First-principles data

the V + Se system (two neutral atoms in free space) (state: lowest found, energy reference: free atoms) was studied in scalar-relativistic Hartree-Fock (remark: not checked against measurements), where its interaction potential at an internuclear distance of 0.6 Å equals 732.0 eV, its interaction potential at an internuclear distance of 0.7 Å equals 448.1 eV, its interaction potential at an internuclear distance of 0.8 Å equals 286.0 eV, its interaction potential at an internuclear distance of 0.9 Å equals 183.9 eV, its interaction potential at an internuclear distance of 1 Å equals 116.5 eV and its interaction potential at an internuclear distance of 1.1 Å equals 75.04 eV.
the Hf + Au system (two neutral atoms in free space) (state: lowest found, energy reference: free atoms) was studied in scalar-relativistic ωB97M-V (remark: not checked against measurements), where its interaction potential at an internuclear distance of 0.45 Å equals 7521.0 eV, its interaction potential at an internuclear distance of 0.5 Å equals 5292.2 eV, its interaction potential at an internuclear distance of 0.6 Å equals 2677.0 eV, its interaction potential at an internuclear distance of 0.7 Å equals 1463.6 eV, its interaction potential at an internuclear distance of 0.8 Å equals 836.5 eV and its interaction potential at an internuclear distance of 0.9 Å equals 492.8 eV.
Within scalar-relativistic Hartree-Fock, the Ca + Re system (two neutral atoms in free space) (state: lowest found, energy reference: free atoms) (remark: not checked against measurements) is found to have an interaction potential at an internuclear distance of 0.7 Å of 641.4 eV, an interaction potential at an internuclear distance of 0.8 Å of 382.4 eV and an interaction potential at an internuclear distance of 0.9 Å of 234.0 eV.
the Ga + Mo system (two neutral atoms in free space) (state: lowest found, energy reference: free atoms) was studied in scalar-relativistic Hartree-Fock (remark: not checked against measurements), where its interaction potential at an internuclear distance of 1.3 Å equals 43.86 eV, its interaction potential at an internuclear distance of 1.4 Å equals 29.69 eV, its interaction potential at an internuclear distance of 1.5 Å equals 20.17 eV, its interaction potential at an internuclear distance of 1.6 Å equals 13.89 eV, its interaction potential at an internuclear distance of 1.8 Å equals 6.680 eV and its interaction potential at an internuclear distance of 2 Å equals 3.079 eV.
an isolated pair of neutral K and Pt atoms (lowest electronic state found, relative to the separate atoms) was studied in scalar-relativistic PBE0 (remark: not checked against measurements), where its interaction potential at an internuclear distance of 0.7 Å equals 657.5 eV, its interaction potential at an internuclear distance of 0.8 Å equals 388.5 eV and its interaction potential at an internuclear distance of 0.9 Å equals 234.2 eV.
the As + Tl system (two neutral atoms in free space) (state: lowest found, energy reference: free atoms) was studied in scalar-relativistic ωB97M-V (remark: not checked against measurements; lacks spin-orbit coupling, which matters here), where its interaction potential at an internuclear distance of 1.8 Å equals 5.211 eV, its interaction potential at an internuclear distance of 2 Å equals 1.411 eV, its interaction potential at an internuclear distance of 2.2 Å equals -0.461 eV and its interaction potential at an internuclear distance of 2.4 Å equals -1.191 eV.
the Sc + Ga system (two neutral atoms in free space) (state: lowest found, energy reference: free atoms) was studied in scalar-relativistic CCSD(T) (remark: not checked against measurements), where its interaction potential at an internuclear distance of 0.2 Å equals 11867.1 eV, its interaction potential at an internuclear distance of 0.25 Å equals 7219.2 eV, its interaction potential at an internuclear distance of 0.3 Å equals 4663.7 eV, its interaction potential at an internuclear distance of 0.35 Å equals 3185.5 eV, its interaction potential at an internuclear distance of 0.4 Å equals 2278.3 eV and its interaction potential at an internuclear distance of 0.45 Å equals 1646.3 eV.
an isolated pair of neutral Cl and Ca atoms (lowest electronic state found, relative to the separate atoms) was studied in scalar-relativistic Hartree-Fock (remark: not checked against measurements), where its interaction potential at an internuclear distance of 1.6 Å equals 8.923 eV, its interaction potential at an internuclear distance of 1.8 Å equals 1.953 eV and its interaction potential at an internuclear distance of 2 Å equals -1.551 eV.
an isolated pair of neutral V and Ba atoms (lowest electronic state found, relative to the separate atoms) was studied in scalar-relativistic Hartree-Fock (remark: not checked against measurements), where its interaction potential at an internuclear distance of 1.3 Å equals 55.63 eV, its interaction potential at an internuclear distance of 1.4 Å equals 38.41 eV, its interaction potential at an internuclear distance of 1.5 Å equals 26.95 eV, its interaction potential at an internuclear distance of 1.6 Å equals 19.13 eV, its interaction potential at an internuclear distance of 1.8 Å equals 9.802 eV and its interaction potential at an internuclear distance of 2 Å equals 5.378 eV.
the Ar + Ba system (two neutral atoms in free space) (state: lowest found, energy reference: free atoms) was studied in scalar-relativistic r²SCAN (remark: not checked against measurements), where its interaction potential at an internuclear distance of 0.25 Å equals 10265.7 eV, its interaction potential at an internuclear distance of 0.3 Å equals 6700.2 eV, its interaction potential at an internuclear distance of 0.35 Å equals 4517.7 eV, its interaction potential at an internuclear distance of 0.4 Å equals 3178.4 eV, its interaction potential at an internuclear distance of 0.45 Å equals 2316.7 eV and its interaction potential at an internuclear distance of 0.5 Å equals 1734.5 eV.
Within scalar-relativistic r²SCAN, the K + Ta system (two neutral atoms in free space) (state: lowest found, energy reference: free atoms) (remark: not checked against measurements; lacks spin-orbit coupling, which matters here) is found to have an interaction potential at an internuclear distance of 1.6 Å of 12.53 eV, an interaction potential at an internuclear distance of 1.8 Å of 5.591 eV, an interaction potential at an internuclear distance of 2 Å of 2.546 eV, an interaction potential at an internuclear distance of 2.2 Å of 1.066 eV, an interaction potential at an internuclear distance of 2.4 Å of 0.154 eV and an interaction potential at an internuclear distance of 2.6 Å of -0.374 eV.
Within scalar-relativistic LDA, the Mg + Zr system (two neutral atoms in free space) (state: lowest found, energy reference: free atoms) (remark: not checked against measurements) is found to have an interaction potential at an internuclear distance of 0.5 Å of 980.1 eV, an interaction potential at an internuclear distance of 0.6 Å of 545.6 eV, an interaction potential at an internuclear distance of 0.7 Å of 321.8 eV, an interaction potential at an internuclear distance of 0.8 Å of 204.1 eV, an interaction potential at an internuclear distance of 0.9 Å of 137.1 eV and an interaction potential at an internuclear distance of 1 Å of 94.99 eV.
the N + In system (two neutral atoms in free space) (state: lowest found, energy reference: free atoms) was studied in scalar-relativistic PBE0 (remark: not checked against measurements), where its interaction potential at an internuclear distance of 1.6 Å equals 1.316 eV, its interaction potential at an internuclear distance of 1.8 Å equals -1.048 eV and its interaction potential at an internuclear distance of 2 Å equals -1.673 eV.
the Fe + Os system (two neutral atoms in free space) (state: lowest found, energy reference: free atoms) was studied in scalar-relativistic Hartree-Fock (remark: not checked against measurements; lacks spin-orbit coupling, which matters here), where its interaction potential at an internuclear distance of 1 Å equals 138.9 eV, its interaction potential at an internuclear distance of 1.1 Å equals 85.29 eV, its interaction potential at an internuclear distance of 1.2 Å equals 53.24 eV, its interaction potential at an internuclear distance of 1.3 Å equals 34.45 eV, its interaction potential at an internuclear distance of 1.4 Å equals 23.58 eV and its interaction potential at an internuclear distance of 1.5 Å equals 17.16 eV.
Within scalar-relativistic PBE0, the S + Hg system (two neutral atoms in free space) (state: lowest found, energy reference: free atoms) (remark: not checked against measurements) is found to have an interaction potential at an internuclear distance of 2.2 Å of -0.441 eV and an interaction potential at an internuclear distance of 2.4 Å of -0.464 eV.
Within scalar-relativistic ωB97M-V, the Se + Pb system (two neutral atoms in free space) (state: lowest found, energy reference: free atoms) (remark: not checked against measurements) is found to have an interaction potential at an internuclear distance of 0.8 Å of 629.2 eV, an interaction potential at an internuclear distance of 0.9 Å of 386.8 eV and an interaction potential at an internuclear distance of 1 Å of 240.6 eV.
Within scalar-relativistic ωB97M-V, an isolated pair of neutral Mg and Si atoms (lowest electronic state found, relative to the separate atoms) (remark: not checked against measurements) is found to have an interaction potential at an internuclear distance of 0.1 Å of 12416.8 eV, an interaction potential at an internuclear distance of 0.125 Å of 8719.6 eV, an interaction potential at an internuclear distance of 0.15 Å of 6436.7 eV, an interaction potential at an internuclear distance of 0.2 Å of 3808.2 eV, an interaction potential at an internuclear distance of 0.25 Å of 2400.6 eV and an interaction potential at an internuclear distance of 0.3 Å of 1593.7 eV.
Within scalar-relativistic ωB97M-V, the As + Ag system (two neutral atoms in free space) (state: lowest found, energy reference: free atoms) (remark: not checked against measurements) is found to have an interaction potential at an internuclear distance of 1.4 Å of 26.48 eV, an interaction potential at an internuclear distance of 1.5 Å of 16.38 eV, an interaction potential at an internuclear distance of 1.6 Å of 9.852 eV, an interaction potential at an internuclear distance of 1.8 Å of 2.821 eV, an interaction potential at an internuclear distance of 2 Å of -0.142 eV and an interaction potential at an internuclear distance of 2.2 Å of -1.293 eV.
Within scalar-relativistic ωB97M-V, the Ne + Zr system (two neutral atoms in free space) (state: lowest found, energy reference: free atoms) (remark: not checked against measurements) is found to have an interaction potential at an internuclear distance of 0.5 Å of 830.3 eV, an interaction potential at an internuclear distance of 0.6 Å of 472.7 eV, an interaction potential at an internuclear distance of 0.7 Å of 271.2 eV, an interaction potential at an internuclear distance of 0.8 Å of 162.3 eV, an interaction potential at an internuclear distance of 0.9 Å of 101.9 eV and an interaction potential at an internuclear distance of 1 Å of 66.59 eV.
the Cl + Ta system (two neutral atoms in free space) (state: lowest found, energy reference: free atoms) was studied in scalar-relativistic r²SCAN (remark: not checked against measurements), where its interaction potential at an internuclear distance of 0.7 Å equals 543.7 eV, its interaction potential at an internuclear distance of 0.8 Å equals 332.9 eV and its interaction potential at an internuclear distance of 0.9 Å equals 205.9 eV.
the Ge + In system (two neutral atoms in free space) (state: lowest found, energy reference: free atoms) was studied in scalar-relativistic PBE0 (remark: not checked against measurements), where its interaction potential at an internuclear distance of 0.8 Å equals 458.5 eV, its interaction potential at an internuclear distance of 0.9 Å equals 284.9 eV, its interaction potential at an internuclear distance of 1 Å equals 175.7 eV, its interaction potential at an internuclear distance of 1.1 Å equals 109.2 eV, its interaction potential at an internuclear distance of 1.2 Å equals 68.88 eV and its interaction potential at an internuclear distance of 1.3 Å equals 44.04 eV.
the C + S system (two neutral atoms in free space) (state: lowest found, energy reference: free atoms) was studied in scalar-relativistic ωB97M-V (remark: not checked against measurements), where its interaction potential at an internuclear distance of 0.07 Å equals 12351.1 eV, its interaction potential at an internuclear distance of 0.1 Å equals 7318.8 eV, its interaction potential at an internuclear distance of 0.125 Å equals 5148.4 eV, its interaction potential at an internuclear distance of 0.2 Å equals 2318.3 eV, its interaction potential at an internuclear distance of 0.25 Å equals 1510.5 eV and its interaction potential at an internuclear distance of 0.3 Å equals 1017.1 eV.
the Co + Tl system (two neutral atoms in free space) (state: lowest found, energy reference: free atoms) was studied in scalar-relativistic MP2 (remark: not checked against measurements; lacks spin-orbit coupling, which matters here; less sure, as one determinant describes the pair poorly), where its interaction potential at an internuclear distance of 1.3 Å equals 50.05 eV and its interaction potential at an internuclear distance of 1.4 Å equals 31.38 eV.
Within scalar-relativistic Hartree-Fock, an isolated pair of neutral F and Se atoms (lowest electronic state found, relative to the separate atoms) (remark: not checked against measurements) is found to have an interaction potential at an internuclear distance of 1 Å of 40.64 eV, an interaction potential at an internuclear distance of 1.1 Å of 21.84 eV, an interaction potential at an internuclear distance of 1.2 Å of 11.04 eV, an interaction potential at an internuclear distance of 1.3 Å of 4.893 eV, an interaction potential at an internuclear distance of 1.4 Å of 1.492 eV and an interaction potential at an internuclear distance of 1.5 Å of -0.285 eV.
Within scalar-relativistic PBE0, the Ag + Re system (two neutral atoms in free space) (state: lowest found, energy reference: free atoms) (remark: not checked against measurements) is found to have an interaction potential at an internuclear distance of 0.4 Å of 7884.6 eV, an interaction potential at an internuclear distance of 0.45 Å of 5445.9 eV, an interaction potential at an internuclear distance of 0.5 Å of 3859.2 eV, an interaction potential at an internuclear distance of 0.6 Å of 2091.3 eV, an interaction potential at an internuclear distance of 0.7 Å of 1197.5 eV and an interaction potential at an internuclear distance of 0.8 Å of 698.1 eV.
an isolated pair of neutral Ar and Mn atoms (lowest electronic state found, relative to the separate atoms) was studied in scalar-relativistic PBE0 (remark: not checked against measurements), where its interaction potential at an internuclear distance of 1.1 Å equals 49.29 eV, its interaction potential at an internuclear distance of 1.2 Å equals 33.77 eV, its interaction potential at an internuclear distance of 1.3 Å equals 23.40 eV, its interaction potential at an internuclear distance of 1.4 Å equals 16.30 eV, its interaction potential at an internuclear distance of 1.5 Å equals 11.46 eV and its interaction potential at an internuclear distance of 1.6 Å equals 7.925 eV.
Within scalar-relativistic PBE0, an isolated pair of neutral H and Sb atoms (lowest electronic state found, relative to the separate atoms) (remark: not checked against measurements) is found to have an interaction potential at an internuclear distance of 0.05 Å of 9520.4 eV, an interaction potential at an internuclear distance of 0.07 Å of 5942.9 eV, an interaction potential at an internuclear distance of 0.1 Å of 3450.9 eV, an interaction potential at an internuclear distance of 0.125 Å of 2385.8 eV, an interaction potential at an internuclear distance of 0.15 Å of 1740.0 eV and an interaction potential at an internuclear distance of 0.2 Å of 1037.5 eV.
the P + Fe system (two neutral atoms in free space) (state: lowest found, energy reference: free atoms) was studied in scalar-relativistic CCSD(T) (remark: not checked against measurements; less sure, as one determinant describes the pair poorly), where its interaction potential at an internuclear distance of 2 Å equals -1.318 eV.
the Ga + Sn system (two neutral atoms in free space) (state: lowest found, energy reference: free atoms) was studied in scalar-relativistic MP2 (remark: not checked against measurements), where its interaction potential at an internuclear distance of 0.8 Å equals 451.6 eV, its interaction potential at an internuclear distance of 0.9 Å equals 279.8 eV, its interaction potential at an internuclear distance of 1 Å equals 171.9 eV, its interaction potential at an internuclear distance of 1.1 Å equals 106.4 eV, its interaction potential at an internuclear distance of 1.2 Å equals 66.78 eV and its interaction potential at an internuclear distance of 1.3 Å equals 42.48 eV.
the Be + In system (two neutral atoms in free space) (state: lowest found, energy reference: free atoms) was studied in scalar-relativistic r²SCAN (remark: not checked against measurements), where its interaction potential at an internuclear distance of 0.4 Å equals 793.9 eV, its interaction potential at an internuclear distance of 0.45 Å equals 583.6 eV, its interaction potential at an internuclear distance of 0.5 Å equals 442.1 eV, its interaction potential at an internuclear distance of 0.6 Å equals 266.3 eV, its interaction potential at an internuclear distance of 0.7 Å equals 160.7 eV and its interaction potential at an internuclear distance of 0.8 Å equals 98.32 eV.
Within scalar-relativistic LDA, the Kr + Mo system (two neutral atoms in free space) (state: lowest found, energy reference: free atoms) (remark: not checked against measurements) is found to have an interaction potential at an internuclear distance of 0.3 Å of 9405.6 eV, an interaction potential at an internuclear distance of 0.35 Å of 6270.7 eV, an interaction potential at an internuclear distance of 0.4 Å of 4394.9 eV, an interaction potential at an internuclear distance of 0.45 Å of 3197.0 eV, an interaction potential at an internuclear distance of 0.5 Å of 2286.5 eV and an interaction potential at an internuclear distance of 0.6 Å of 1235.5 eV.
Within scalar-relativistic MP2, an isolated pair of neutral Se and Te atoms (lowest electronic state found, relative to the separate atoms) (remark: not checked against measurements) is found to have an interaction potential at an internuclear distance of 2.2 Å of -2.984 eV.